Na₂HPS₄ in P1, triclinic
functional: r2SCAN
directional harmonic mean hole mass ⟨1/mh*⟩⁻¹: 1.530 m_0
Hill-averaged shear modulus GH: 6.13 GPa
VRH Young's modulus: 15.92 GPa
VRH Poisson's ratio: 0.299
longitudinal wave velocity of the polycrystalline aggregate: 3.375 km/s

CdAlInS4 in I-4
functional: mBEEF
directional harmonic mean hole mass ⟨1/mh*⟩⁻¹: 0.997 m_0
energy relative to the composition-weighted average of CdIn₂S₄ and CdAl₂S₄ in their I4/m forms: 6.763 meV atom⁻¹

CoAg₃C₆P₆ in P3̄1m, trigonal
functional: r2SCAN
directional harmonic mean hole mass ⟨1/mh*⟩⁻¹: 1.819 m_0

ZnH₂CdO₂Cl₂ in P3m1, trigonal
functional: r2SCAN+D4
directional harmonic mean hole mass ⟨1/mh*⟩⁻¹: 1.451 m_0

HPbSeCl in C2/m, monoclinic
functional: rVV10
directional harmonic mean hole mass ⟨1/mh*⟩⁻¹: 0.635 m_0
maximum phonon frequency at Γ (simulation cell): 2261 cm-1

magnesium lead sulfide Mg₂PbS₃ in P3̄m1, trigonal
functional: r2SCAN
directional harmonic mean hole mass ⟨1/mh*⟩⁻¹: 0.426 m_0

barium indium phosphide BaIn₂P₂ in R3̄m, rhombohedral
functional: r2SCAN
directional harmonic mean hole mass ⟨1/mh*⟩⁻¹: 0.116 m_0

GaGeO₃ in P3̄1m, trigonal
functional: MVS
directional harmonic mean hole mass ⟨1/mh*⟩⁻¹: 0.923 m_0

CaNbNO₂ in I4cm, tetragonal
functional: PBEsol
directional harmonic mean hole mass ⟨1/mh*⟩⁻¹: 0.493 m_0
Hill-averaged shear modulus GH: 52.99 GPa
VRH Young's modulus: 142.3 GPa
C11: 278.3 GPa
C12: 108.2 GPa
C13: 89.35 GPa

BaAu2SiS3Se in P1
functional: r2SCAN
directional harmonic mean hole mass ⟨1/mh*⟩⁻¹: 0.507 m_0

TaNbO2I4 in Cm
functional: r2SCAN+rVV10
remark: doubtful
directional harmonic mean hole mass ⟨1/mh*⟩⁻¹: 1.373 m_0

Cd₅S₃SeTe in Imm2, orthorhombic
functional: PBEsol
remark: doubtful
directional harmonic mean hole mass ⟨1/mh*⟩⁻¹: 0.200 m_0